Computed values

Rh3Te2 (130) surface [Cmcm]; r²SCAN+rVV10; specific surface energy: 0.9 J/m^2
Y16CrMo15O48 [P-1], (01-1) surface; r²SCAN+U; specific surface energy: 1.7 J/m^2
ThGe2 [Cmmm], (130) surface; DFT-r2SCAN; specific surface energy: 1.0 J/m^2
Mg2ZnO3 [Immm], (130) surface; DFT-r2SCAN; specific surface energy: 1.0 J/m^2
NbFeB [P-62m], (10-10) surface; DFT-r2SCAN; specific surface energy: 3.4 J/m^2
La2Rh3Al5 (100) surface [Ibam]; DFT-r2SCAN; specific surface energy: 1.4 J/m^2
Ti2TaPt5 (010) surface [Ibam]; DFT-r2SCAN; specific surface energy: 2.2 J/m^2
In2TeSe2 [R-3m], (0001) surface; DFT-r2SCAN; specific surface energy: 0.0 J/m^2
Ni2Pd (101) surface [I4/mmm]; DFT-r2SCAN; specific surface energy: 2.0 J/m^2
In5Sn2Bi5 [C2/m], (20-1) surface; r²SCAN+rVV10; specific surface energy: 0.4 J/m^2
Co4Pt (102) surface [P2_1/m]; r²SCAN+rVV10; specific surface energy: 2.5 J/m^2
Ca4MgCu (311) surface [F-43m]; DFT-r2SCAN; specific surface energy: 0.6 J/m^2